{"formula": "α-cristobalite SiO₂(101) surface with 4.9 single silanol groups per nm²", "case": "O atom (in C6H15O6Si; bonded to H and O; accepting an H bond from O, donating an H bond to O) of the adsorbed product of the step O-Si(OEt)3* + O3 → O-Si(OEt)2(OCHMe-OOOH)* (earlier: Si(OEt)4 binds at O-H and loses OEt as EtOH), coverage 0.61 × 10¹⁴ cm⁻²", "xc": "r2SCAN ΔSCF on r2SCAN+rVV10 geometries", "remark": "its lab check passed, but had no case like this; the product may have lower forms; less sure, as electrons probably drifted into a level that the hole pulls down", "E_B(O 1s) (adsorbate-free surface E_vac = 0, calibrated to one experimental line) [eV]": 540.16, "ΔBE(O 1s) vs. the substrate peak [eV]": 2.19, "final-state contribution to the O 1s core-level shift relative to the substrate peak [eV]": -0.05}
{"formula": "hydroxyl-covered monoclinic HfO₂(-111) with OH densities of 2.3 nm⁻² (terminal) and 2.3 nm⁻² (bridging)", "case": "O atom (bonded to C and Ti; one of 2 alike) of intact adsorbed Ti(OiPr)4, coverage 0.57 × 10¹⁴ cm⁻²", "xc": "PBEsol ΔSCF on r2SCAN+rVV10 geometries", "remark": "its lab check passed, but had no case like this", "E_B(O 1s) (adsorbate-free surface E_vac = 0, calibrated to one experimental line) [eV]": 536.15, "ΔBE(O 1s) vs. the substrate peak [eV]": 0.80}